HSE06-D3(BJ)//r2SCAN+rVV10 run on amorphous HfO₂ surface with an OH density of 6.7 nm⁻², reaction [C6H4FN]H* + Hf(NMe2)4 → [C6H4FN]Hf(NMe2)3* + HNMe2 (Hf(NMe2)4 = tetrakis(dimethylamido)hafnium) at a full inhibitor layer of FC6H4NH2 (bound by FC6H4NH2 + OH* → C6H5NF* + H2O; 3.3 per nm²), less one molecule per cell,, 1.19 nm² cell (remark: not checked against measurements; one patch of a glass that a learned potential made; other bonds change too) finished: reaction energy with the products still adsorbed, referenced to the separated reactants = -1.24 eV, ΔE_rxn (separated reactants → separated products) = -1.01 eV
transition-state theory on HSE06-D3(BJ)//r2SCAN+rVV10 run on a-Si₃N₄ with 4.3 NH₂/nm² and 4.3 NH/nm², reaction CCTBA → Co2(CO)5(C6H10)* + CO (CCTBA = dicobalt hexacarbonyl tert-butylacetylene), 1.16 nm² cell, gas at 10 Pa (remark: r2SCAN+rVV10 missed its lab check on sticking probabilities; a lower, reacted state exists; its edge-sharing tetrahedra may be unusually reactive; its electronic state is in doubt; one patch of a glass that a learned potential made; the adsorbed and transition states count from slightly different forms of the surface; the reference surface relaxed to a lower form; the slab has a lower form) finished: Arrhenius E_a of the reaction from the adsorbed state at 250 °C = 1.32 eV, log k (base 10, k in s⁻¹) for the surface reaction from the adsorbed state at 250 °C = 1.9
transition-state theory on r2SCAN+rVV10 run on bare (100) face of TiN, reaction [C4H9S]* + AlH3(NMe3) → H* + [C4H9S]AlH2(NMe3) (AlH3(NMe3) = trihydrido(trimethylamine)aluminium) at a full inhibitor layer of butanethiol (bound by BuSH → C4H9S* + ½ H2; 5.6 per nm²), 1.78 nm² cell, gas at 10 Pa (remark: not checked against measurements; a higher saddle may lie on the way; from a constrained structure, not a true saddle; the reference layer relaxed to a lower form; the top is only an upper limit; the top may be a constrained point on the way into the layer; with estimated vibrations) finished: Arrhenius E_a of the reaction from the adsorbed state at 250 °C = 1.67 eV, base-10 logarithm of the Arrhenius A factor for reaction from the adsorbed precursor state in s⁻¹ at 250 °C = 12.5, log k (base 10, k in s⁻¹) for the surface reaction from the adsorbed state at 250 °C = -3.6, base-10 logarithm of the reactive sticking coefficient, 250 °C = -18.4
transition-state theory on rev-vdW-DF2//r2SCAN+rVV10 run on Ru(0001) (clean surface), reaction C6H17N2Si* → CH2* + C5H15N2Si* at a full inhibitor layer of bis(dimethylamino)dimethylsilane (bound by SiMe2(NMe2)2 → SiC6H17N2* + ½ H2; 1.9 per nm²), 1.57 nm² cell (remark: r2SCAN+rVV10 missed its lab check on layers' densities and losses; the products may lie far above their lowest places; with estimated vibrations) finished: log10 of the rate constant of the reverse reaction in s⁻¹ at 250 °C = 6.8
transition-state theory on HSE06-D3(BJ)//r2SCAN+rVV10 run on amorphous MoO3 with 4.1 OH per nm² (a model of molybdenum's native oxide), carrying the product of O-H* + Ru(dmpd)2 → O-Ru(dmpd)* + Hdmpd, H2 adsorbed, 1.46 nm² cell (remark: not checked against measurements; one patch of a glass that a learned potential made; the precursor's own reaction is doubtful) finished: log10 of the first-order rate constant for molecular desorption in s⁻¹ at 150 °C = 12.6, log10 of the first-order rate constant for molecular desorption in s⁻¹ at 250 °C = 12.8, log10 of the first-order rate constant for molecular desorption in s⁻¹ at 350 °C = 12.9, log10 of the first-order rate constant for molecular desorption in s⁻¹ at 450 °C = 13.0
transition-state theory on r2SCAN+rVV10 run on bare W(110), H2O adsorbed on a full inhibitor layer of methanethiol (bound by MeSH → CH3S* + ½ H2; 8.1 per nm²), 1.48 nm² cell, gas at 10 Pa (remark: this method missed its lab check on layers' densities and losses) finished: log10 of the equilibrium fractional coverage by the intact molecule at 250 °C, ignoring reactions = -8.2
transition-state theory on r2SCAN+rVV10 run on amorphous SiO₂ surface with an OH density of 4.1 nm⁻², reaction O-H* + Ru(EtCp)2 → O-Ru(EtCp)* + EtCpH (Ru(EtCp)2 = bis(ethylcyclopentadienyl)ruthenium) at a full inhibitor layer of pivalic acid (bound by tBuCOOH + OH* → C5H9O2* + H2O; 2.8 per nm²), less one molecule per cell,, 1.45 nm² cell, gas at 10 Pa (remark: not checked against measurements; one patch of a glass that a learned potential made; the separated products may be too high; the slab has a lower form; with estimated vibrations) finished: log10 of the pre-exponential of the product desorption step in s⁻¹ at 250 °C = 20.5, log10(k_des/s⁻¹) of the gaseous product at 250 °C = 8.7
transition-state theory on rev-vdW-DF2//r2SCAN+rVV10 run on Mo(110) (clean surface), reaction WCl5 → WCl* + Cl* + Cl* + Cl* + Cl*, 1.12 nm² cell, gas at 10 Pa (remark: this method missed its lab check on sticking probabilities; an upper limit; no saddle was found) finished: log10 of the net turnover frequency in s⁻¹ at 150 °C, neglecting competing reactions = 4.1, log10 of the net turnover frequency in s⁻¹ at 250 °C, neglecting competing reactions = 4.1, log10 of the net turnover frequency in s⁻¹ at 350 °C, neglecting competing reactions = 4.0, log10 of the net turnover frequency in s⁻¹ at 450 °C, neglecting competing reactions = 4.0
optB88-vdW//r2SCAN+rVV10 run on Pt(111) (clean surface), reaction C6H17N2Si* → CH2* + C5H15N2Si* at a full inhibitor layer of bis(dimethylamino)dimethylsilane (bound by SiMe2(NMe2)2 → SiC6H17N2* + ½ H2; 1.2 per nm²), 1.67 nm² cell (remark: r2SCAN+rVV10 missed its lab check on layers' densities and losses) finished: activation energy E_a = 1.29 eV
optB88-vdW//r2SCAN+rVV10 run on amorphous Al₂O₃ surface with an OH density of 7.2 nm⁻², reaction [C6H5N]H* + ZnEt2 → [C6H5N]ZnEt* + C2H6 (ZnEt2 = diethylzinc) at a full inhibitor layer of aniline (bound by aniline + OH* → C6H6N* + H2O; 4.5 per nm²), less one molecule per cell,, 1.11 nm² cell (remark: not checked against measurements; an unconfirmed saddle; crowded by its periodic images; one patch of a glass that a learned potential made; the slab has a lower form) finished: transition-state energy relative to the adsorbed state = 1.55 eV
transition-state theory on HSE06-D3(BJ)//r2SCAN+rVV10 run on hydroxylated (0001) surface of hexagonal La₂O₃ with 10.0 OH groups per nm², reaction O-H* + Ru(tmm)(CO)3 → O-Ru(CO)3(tmm·H)* (Ru(tmm)(CO)3 = tricarbonyl(trimethylenemethane)ruthenium), 1.20 nm² cell, gas at 10 Pa (remark: r2SCAN+rVV10 missed its lab check on sticking probabilities; includes a rearrangement of the surface; the product can fall back, so it assumes a further step that takes 1 s; the saddle may be that of another motion; the slab has a lower form; the surface has many forms, and lower ones may exist; with estimated vibrations) finished: log10 of the net turnover frequency in s⁻¹ at 150 °C, neglecting competing reactions = -11.8, log10 of the net turnover frequency in s⁻¹ at 250 °C, neglecting competing reactions = -12.5, log10 of the net turnover frequency in s⁻¹ at 350 °C, neglecting competing reactions = -12.9, log10 of the net turnover frequency in s⁻¹ at 450 °C, neglecting competing reactions = -13.2
transition-state theory on optB88-vdW//r2SCAN+rVV10 run on Cu(111) (clean surface), dicarbonyl(cyclopentadienyl)(ethyl)ruthenium adsorbed on a full inhibitor layer of aniline (bound by aniline → C6H6N* + ½ H2; 5.4 per nm²), less one molecule per cell,, 1.48 nm² cell (remark: not checked against measurements; with estimated vibrations) finished: log10 of the first-order rate constant for molecular desorption in s⁻¹ at 150 °C = 10.3, log10 of the first-order rate constant for molecular desorption in s⁻¹ at 250 °C = 11.8, log10 of the first-order rate constant for molecular desorption in s⁻¹ at 350 °C = 12.8
optB88-vdW//r2SCAN+rVV10 run on Si0.5Ge0.5(100), with OH on each dimer's Si and H on its Ge, on alternate sides of the row, reaction Ge-H* + MoOCl4 → Ge-(MoOCl4·H)*, 1.22 nm² cell (remark: r2SCAN+rVV10 missed its lab check on barriers; one random arrangement of the alloy) finished: TS energy relative to separated reactants = -0.61 eV
RPBE//r2SCAN+rVV10 run on non-crystalline RuO₂ skin on Ru(0001) carrying 3.8 OH groups per nm² (native oxide of ruthenium, modelled), 3-hexyne adsorbed, 1.57 nm² cell (remark: not checked against measurements; its electronic state is in doubt; one patch of a glass that a learned potential made) finished: adsorption energy for molecular (undissociated) adsorption, negative if favorable = 0.68 eV
r2SCAN+rVV10 run on hydroxylated monoclinic ZrO2(-111), with 4.5 bridging OH per nm², carrying the product of O-H* + Ru(dmpd)2 → O-Ru(dmpd)* + Hdmpd, reaction Ru(dmpd)* + H2 → RuH* + Hdmpd, 1.33 nm² cell (remark: not checked against measurements; includes a rearrangement of the surface; the precursor's own reaction is doubtful) finished: transition-state energy relative to the adsorbed state = 0.92 eV
HSE06-D3(BJ)//r2SCAN+rVV10 run on wurtzite CoO(0001) with 5.7 bridging OH per nm² (a model of cobalt's native oxide), reaction O-H* + Hf(NMe2)4 → O-Hf(NMe2)3* + HNMe2 (Hf(NMe2)4 = tetrakis(dimethylamido)hafnium) at a full inhibitor layer of (dimethylamino)trimethylsilane (bound by SiMe3(NMe2) + H* → SiC3H9* + C2H7N; 2.8 per nm²), less one molecule per cell,, 1.40 nm² cell (remark: not checked against measurements) finished: TS energy relative to separated reactants = -0.58 eV, transition-state energy relative to the adsorbed state = 0.21 eV, reaction energy with the products still adsorbed, referenced to the separated reactants = -1.40 eV, ΔE_rxn (separated reactants → separated products) = -1.36 eV